DFT results

epsilon-FeSi (No. 198), +1.6% isotropic strain within the (001) plane by DFT-LDA => energy relative to the unstrained cell 7.115 meV/atom, mean in-plane stress, positive in tension 7.134 GPa
MgCoGeO4 (No. 74), +1% isotropic strain within the (010) plane by MACE-MPA-0 (machine-learned potential) => energy relative to the unstrained cell 1.848 meV/atom, mean in-plane stress, positive in tension 2.765 GPa
ordered Si1.5Ge0.5C (No. 25), +1.6% isotropic strain within the (010) plane by PET-OMat-S (machine-learned potential) => energy relative to the unstrained cell 4.618 meV/atom, mean in-plane stress, positive in tension 3.758 GPa
Hg5Zn3S7Se (P3m1), -1.5% biaxial strain in the (11-20) plane by GGA-PBE => energy relative to the unstrained cell 2.931 meV/atom, mean in-plane stress, positive in tension -1.220 GPa
wurtzite ZnO, +3% isotropic strain within the (11-20) plane by GGA-PBE => energy relative to the unstrained cell 12.79 meV/atom, mean in-plane stress, positive in tension 5.699 GPa
rock-salt GeC (No. 225), -1.5% isotropic strain within the (001) plane by PET-OMat-S (machine-learned potential) => energy relative to the unstrained cell 5.502 meV/atom, mean in-plane stress, positive in tension -5.538 GPa
GeF2 (No. 62), +1.5% strain applied along the [010] axis by rev-vdW-DF2 => energy relative to the unstrained cell 0.253 meV/atom, uniaxial stress, positive in tension 0.660 GPa
β-TaNO (P21/c), +0.75% uniaxial strain along [100] by DFT-LDA => energy relative to the unstrained cell 0.547 meV/atom, uniaxial stress, positive in tension 2.530 GPa